Calculated properties

compound & symmetry & system & functional & remark & result \\
\hline
a-InGaZnO (In:Ga:Zn = 5:1:6) & - & O atom (bonded to 1 In and 3 Zn; 3.92 Å from the defect) at an O vacancy holding two H (charge +2; as one H on metal and a hydroxyl; the missing O was bonded to 4 Zn; nearest metals Zn at 1.9 Å, Zn at 1.9 Å, Zn at 2.0 Å, Zn at 2.0 Å and Ga at 3.6 Å) & HSE06 on r2SCAN geometries & such values missed their lab check; a learned potential made the glass & C_Q (e²qQ/h) of ¹⁷O -2.33 MHz \\
In-Zn-O in the amorphous phase (In:Zn at. ratio 1:2) & - & In atom (bonded to 5 O; to 6 O without the defect; 2.55 Å from the defect) at an O vacancy (charge +2; the missing O was bonded to 3 In and 1 Zn; nearest metals In at 2.2 Å, Zn at 2.2 Å, In at 2.5 Å, In at 2.5 Å and Zn at 3.2 Å) & r²SCAN & such values missed their lab check, which had only other elements; a learned potential made the glass; includes a lasting rearrangement of the glass; the sign means little, as η is near 1 & nuclear quadrupole interaction constant C_Q(¹¹⁵In) 266 MHz; quadrupole asymmetry parameter η 0.92 \\
Mg_4 on clean TiC(100) & - & lowest form found, unreacted with the surface & RPBE & the same calculation in r2SCAN+rVV10 missed its lab check; a much lower form may have been missed & cluster binding energy per atom vs. separated adatoms on the surface (positive = bound) 0.58 eV; adatom detachment energy (one atom, final state an isolated adatom) 0.91 eV; energy per atom above the bulk-metal reference 0.29 eV; E_b/n relative to isolated gas-phase atoms (positive = bound) 1.04 eV; energy to split into supported clusters of 2 and 2 atoms 1.02 eV \\
cubic yttrium oxide & Ia-3 & Ca–Si complex (Ca_{Y}–Si_{Y}), charge -1, spin 1/2, on the Y site with 6 O at a mean 2.28 Å and the Y site with 6 O at a mean 2.28 Å, about C1 symmetry, nucleus: Y with 6 O at 2.20 to 2.66 Å, with the most spin & DD-PBE0 on HSE06 geometries & this charge is never the stable one & spin-up minus spin-down electron count in the atom's Voronoi cell 0.231 electrons \\
the gas-phase ligand exchange CuI + Al(C2H5)3 → Cu(C2H5) + Al(C2H5)2I & - & - & ωB97X-D3(BJ) & - & Cu-C distance (new bond, first product) 1.92 angstrom; Mayer bond order of the new Cu-C bond in the first product 1.09; first product's Hirshfeld charge on copper 0.26 e; d(Al–I) of the new bond in the second product 2.47 angstrom; second-product Mayer bond order for the newly created Al–I bond 1.15; Hirshfeld partial charge q(Al) in the second product 0.51 e \\
diamond cubic silicon & Fd-3m & Se–Cl complex (Se_{Si}–Cl_{i}), charge 0, spin 1/2, about Cs symmetry, nucleus: Si with 3 Si at 2.33 to 2.36 Å and 1 Se at 2.46 Å, with the most spin, mean of 2 alike & PBEsol on HSE06 geometries & probably depends on the cell's size; sensitive to the k-mesh & spin-up minus spin-down electron count in the atom's Voronoi cell 0.046 electrons \\
a-HfO2-coated MoS2 monolayer & - & Hf atom (bonded to 5 O at 1.94 to 2.55 Å and 1 S at 2.92 Å; 2.0 Å from the defect's centre; 1.4 Å into the amorphous HfO2 from the interface) at an O dangling bond (backed by two Hf) (charge -1; 1.2 Å into the amorphous HfO2 from the interface) in a stack & PBEsol ΔSCF on HSE06+D3(BJ) geometries & atoms' shifts narrowly missed their lab check; one small model of the interface; the frozen core made Hf's shifts 21% too large in test molecules & ΔBE(Hf 4f) vs. the interior mean of defect-free amorphous HfO2 -0.80 eV; Hf 4f core-level shift in the initial-state approximation, relative to the average for atoms inside the amorphous HfO2 in the absence of the defect -0.76 eV; core-hole screening part of the hafnium 4f XPS peak shift from the mean position inside the defect-free amorphous HfO2 layer -0.04 eV \\
monoclinic hafnium oxide & P2_1/c & S–Y complex (S_{O}–Y_{Hf}), charge 0, spin 1/2, on the O site with 3 Hf at a mean 2.08 Å, about C1 symmetry, nucleus: O with 3 Hf at 2.08 to 2.15 Å, 2.56 Å from the atom with the most spin & HSE06 & this charge is never the stable one & N_p↑ − N_p↓ in the atom's PAW sphere 0.026 electrons \\
ordered ZnSe0.25S0.75 & P-43m & Mg interstitial (Mg_{i}), an ordered alloy & r2SCAN with HSE06 band edges & a lower state may be missing; the guest may have taken a host atom's site & zero-phonon line for hole capture in charge state 0 2.37 eV; Franck-Condon shift d_FC for capture of a hole by a center of charge 0 0.45 eV; mean phonon energy ħω for hole capture at q = 0 31 meV; Huang–Rhys factor S (lower bound, hole capture, q = 0) 14.5; classical hole capture barrier (q = 0) 2.05 eV; full width at half maximum of the emission band at room temperature for hole capture at charge 0 0.38 eV \\
(10-10) surface of AlN with one NH2 group bonded to each outermost aluminum and one hydrogen atom to each outermost nitrogen & - & band of the Al-N stretch of NH2 bonded to Al (mixed with the motion of the slab's own bonds; 5 modes per cell) at the reacting site before the step N-H* + N-Hf(NH2)3* → (N)2Hf(NH2)2* + NH3 (earlier: HfCl4 binds at N-H and loses Cl as HCl, then NH3 replaces the grafted group's Cl with NH2, releasing HCl (three times)), 0.9 nm² cell & PBEsol & not checked against measurements; another conformer than in r2SCAN+rVV10; rough, from few k-points & per-cell infrared absorption intensity summed over x and y in the surface plane 370 km/mol \\
reaction Cu(dmap)2(g) → Cu(s) + Hdmap(g) + CH3N(CH3)CH2C(CH3)O(g) & - & Hdmap: 1-dimethylamino-2-propanol, dmap: 1-dimethylamino-2-propoxide & rev-vdW-DF2 & this method missed its lab check, putting depositions too far uphill & ΔE_elec of reaction -0.60 eV; thermodynamic driving force as ΔG of reaction at 200 °C, each gas at 1 bar -1.71 eV; thermodynamic driving force as ΔG of reaction at 300 °C, each gas at 1 bar -1.93 eV; thermodynamic driving force as ΔG of reaction at 400 °C, each gas at 1 bar -2.14 eV \\
zinc blende aluminum arsenide & - & C–vacancy complex (C_{As}–V_{As}), charge 0, atom: As with 4 Al at 2.46 to 2.49 Å, 3.9 Å from the defect & r²SCAN & - & net Bader charge on As in the ground state -2.00 e; change in As Bader charge relative to the perfect crystal -0.01 e \\
gaseous InMe2(tBu) & - & name: (tert-butyl)dimethylindium & G0W0@ωB97X-D3(BJ)//ωB97X-D3(BJ) & - & binding energy of the occupied level numbered 1 from the HOMO, degenerate sets counted once 8.2 eV \\
molybdenum & Im-3m & C-O interstitial pair, 108-site supercell, 3.79 Å apart, sharing 1 host neighbour, C beside 6 Mo, O beside 5 Mo & PBEsol on rescaled r2SCAN geometries & not checked against measurements; the interaction reaches far, so further shells and periodic images may matter & pair binding energy (positive when binding is favorable) 0.478 eV \\
adsorbate-free In2O3(111) in the bixbyite structure & - & surface In atom (bonded to 5 O, and to N of the adsorbate; 0.9 Å below the adsorbate-free surface's top heavy atom; one of 2 alike) beside intact adsorbed Hf(NEtMe)4, coverage 0.56 per nm² & PBEsol ΔSCF on r2SCAN+rVV10 geometries & its lab check passed, but had no case like this; its calibration, in a metal, may not carry over & binding energy E_b of the indium 3d5/2 level with respect to the vacuum level of the surface without adsorbates (calibrated to one measured line) 449.35 eV \\
interstitial H near the interface of HfO2 on Si(001) & - & 0.8 Å into the amorphous HfO2 from interface 2, the lower (001) face of Si against HfO2, bonded to 1 O at charge +1, bonded to 2 Hf at charge -1 & TASK & one site in one model; shallow levels aren't counted; its depth differs with its charge & thermodynamically stable charge state with the Fermi level at the Si valence band maximum 1 e; stable charge state with the Fermi level at the conduction band minimum of Si -1 e \\
gaseous RuCp(CO) & - & name: carbonyl(cyclopentadienyl)ruthenium & binary-encounter-Bethe (BEB) theory on G0W0 levels//ωB97X-D3(BJ) & not checked against measurements & electron-impact ionisation rate coefficient for Maxwellian electrons at kT = 2 eV 1.7e-15 m³/s; electron-impact ionisation rate coefficient for Maxwellian electrons at kT = 3 eV 8.9e-15 m³/s; electron-impact ionisation rate coefficient for Maxwellian electrons at kT = 5 eV 4.2e-14 m³/s; electron-impact ionisation rate coefficient for Maxwellian electrons at kT = 10 eV 1.8e-13 m³/s \\
ZnF2(110) with an extra ZnF2 formula unit & - & reaction ZnBr2* → ZnBr2(g) at the added Zn atom (originally bonded to 5 F), 1.65 nm² cell & r2SCAN+rVV10 & not checked against measurements & desorption energy of the etching product 1.90 eV \\
pristine Ta(110) & - & surface Ta atom (bonded to H and 10 Ta, and to C and Si of the adsorbate; 0.1 Å above the adsorbate-free surface's top heavy atom) beside reacted SiMe2(NMe2)2 (split into C4H12NSi (on Ta), C2H5N (on Ta) and H (on Ta)), coverage 0.81 per nm² & r2SCAN ΔSCF on r2SCAN+rVV10 geometries & its lab check passed, but had no case like this; other products may be lower & Ta 4f7/2 core-level binding energy (CLBE, Fermi-level reference, aligned to one measured peak) 22.12 eV; Ta 4f7/2 chemical shift referenced to the substrate's own Ta 4f7/2 line 0.55 eV; initial-state contribution to the Ta 4f7/2 core-level shift relative to the substrate peak 0.68 eV; relaxation contribution to the Ta 4f7/2 chemical shift with respect to the substrate peak -0.13 eV \\
gaseous AlEt2 & - & name: diethylaluminium & binary-encounter-Bethe (BEB) theory on G0W0 levels//ωB97X-D3(BJ) & this method missed its lab check & total electron ionization (EI) cross-section maximum 16.4 Å² \\
initially bare monoclinic WO3(001), after adsorbing 3.7 HF per nm² & - & 1.08 nm² cell & r2SCAN+rVV10 & from a provisional projection & mean ICOHP per H-O bond, added H with 1 O neighbors -9.16 eV; mean ICOBI per H–O bond, added H with 1 O neighbours 0.74 \\
gas-phase dissociation NbPhF4 → NbF4 + Ph & - & - & PBE0-D3(BJ)//ωB97X-D3(BJ) & not checked against measurements & bond dissociation energy at 0 K 2.74 eV \\
vitreous GeO2 & - & one NH3 molecule & transition-state theory on rev-vdW-DF2 on r2SCAN+rVV10 geometries & not checked against measurements; a learned potential made the glass; uncertain by an order of magnitude or more; a real film may be far more permeable; in some cells a lower path may be missing, or one of the path's saddles is unconfirmed, so the barrier may be too low & median log10 gas permeability over 5 cells (mol·m⁻¹·s⁻¹·Pa⁻¹, dilute limit, 200 °C) -18.1; median log10 gas permeability over 5 cells (mol·m⁻¹·s⁻¹·Pa⁻¹, dilute limit, 400 °C) -17.3 \\
hydroxylated hexagonal La2O3(0001) (10.0 OH/nm²) & - & surface O atom (bonded to 5 La; 3.3 Å below the adsorbate-free surface's top heavy atom) beside the adsorbed product of the step O-H* + AlMe3 → O-AlMe2* + CH4, coverage 0.83 per nm² & PBEsol ΔSCF on r2SCAN+rVV10 geometries & its lab check passed, but had no case like this; one of several forms of this termination; the surface is metastable, as it has a lower form; the substrate's O line converged slowly; the product may have lower forms; a little less sure, as it converged slowly & O 1s chemical shift referenced to the substrate's own O 1s line -0.45 eV \\